First-principles data

MoCS (010) surface [Cmc2_1], 10.1 Å slab by LDA (remark: doubtful: it includes the strain energy of another functional's geometry) => E_surf 0.14 J/m2
Ti3MoC3 (001) surface [Cmcm], 10.7 Å slab by BEEF-vdW (remark: doubtful: it includes the strain energy of another functional's geometry) => E_surf 1.76 J/m2
Zn2ZrGe2 (001) surface [Cmcm], 9.5 Å slab by PBEsol => E_surf 1.39 J/m2
Ti5MnPt6 (001) surface [Immm], 5.9 Å slab by r2SCAN+rVV10 (remark: doubtful: it includes the strain energy of another functional's geometry) => E_surf 2.58 J/m2
KAuSe [Cmcm], (100) surface, 9.7 Å film by LDA (remark: doubtful: it includes the strain energy of another functional's geometry) => E_surf 0.25 J/m2
Co2PtNi8 (001) surface [C2/m], 5.4 Å slab by PBEsol+SOC (remark: doubtful: it includes the strain energy of another functional's geometry) => E_surf 2.90 J/m2
VCu2 [P6/mmm], (11-20) surface, 8.3 Å film by MACE-MPA-0 (machine-learned potential) => E_surf 1.51 J/m2
BaZnSi [P63/mmc], (11-20) surface, 8.6 Å film by PET-OMat-S (machine-learned potential) => E_surf 0.66 J/m2
Ba2MgH6 [Fm-3m], (111) surface, 18.4 Å film by HSE06 => E_surf 0.27 J/m2
Cs5CuBi2 [R-3m], (11-20) surface, 9.7 Å film by r²SCAN => E_surf 0.27 J/m2
La4PdAg3 (110) surface [P4/mmm], 13.2 Å slab by PET-OMat-S (machine-learned potential) => E_surf 0.60 J/m2
Zr4ZnInC2 [P-6m2], (11-20) surface, 8.3 Å film by r²SCAN => E_surf 1.84 J/m2
Sc6Au5Ga (010) surface [Cmmm], 21.4 Å slab by r²SCAN => E_surf 1.19 J/m2
Ag7Zn2Ga2 [Imm2], (010) surface, 17.6 Å film by r2SCAN+SOC (remark: doubtful: it includes the strain energy of another functional's geometry) => E_surf 0.88 J/m2
C54 titanium digermanide (010) surface, 10.7 Å slab by optB88-vdW => E_surf 1.27 J/m2
BaSbO2Cl [Cmcm], (100) surface, 5.8 Å film by r2SCAN+D3(BJ) => E_surf 0.86 J/m2
UPtIn (10-10) surface [P-62m], 18.9 Å slab by LDA (remark: doubtful: it includes the strain energy of another functional's geometry) => E_surf 1.71 J/m2
SnS (tin(II) sulfide) [I4/m], (100) surface plane, 11.1 Å slab by LAK (remark: doubtful: it includes the strain energy of another functional's geometry) => E_surf 0.09 J/m2
Ca2Ni2Ga3 (001) surface [C2/m], 12.3 Å slab by SevenNet-0 (machine-learned potential) => E_surf 0.90 J/m2
AgCu9 (110) surface [P4/mmm], 7.3 Å slab by r2SCAN+D3(BJ)-ATM (remark: doubtful: it includes the strain energy of another functional's geometry) => E_surf 1.80 J/m2
NbMo8 (110) surface [I4/mmm], 13.3 Å slab by PBEsol => E_surf 3.14 J/m2
Mn2SnF6 (11-20) surface [P-31m], 8.3 Å slab by HSE06 => E_surf 0.26 J/m2
In2NAs (110) surface [Pmc2_1], 16.9 Å slab by r²SCAN => E_surf 0.54 J/m2
Co4PtNi8 (100) surface [C2/m], 7.8 Å slab by r²SCAN => E_surf 2.54 J/m2